First-principles data

Ca1 Cd1 (space group Pnma) by LDA → volume 27.5 Å³/atom
Mg2 O6 Ti1 Zr1 (space group R3) by HSEsol → calculated band gap 5.28 eV
CBr4N2S3 (space group Pna21) by optB88-vdW → hole mass (harmonic mean over directions) 2.912 m_e
Cd6 S5 Te1 (space group R3), under 3 GPa by r²SCAN → volume 25.6 Å³/atom